Simulation summary

Calculations on C$_6$H$_6$BrN (P2$_1$/m) with r2SCAN+D3(BJ) yield a lowest optical phonon at the zone centre (negative if imaginary) of 24.30 cm⁻¹.